rev-vdW-DF2 predicts that the band of the scissor of CH2 bonded to two C (mixed with the antisymmetric deformation of CH3 bonded to C; one mode per cell) at the reacting site after the step O-H* + O-Si(nPr)Cl2* → (O)2Si(nPr)Cl* + HCl (earlier: Si(nPr)Cl3 binds at O-H and loses Cl as HCl) on OH-terminated amorphous SiO₂ (4.1 OH nm⁻²) (supercell cross-section 1.5 nm²) (remark: not checked against measurements; one small patch, and a learned potential made the glass; the product may have lower forms) has an I_IR per cell (E ⊥ surface) of 0.4 km/mol.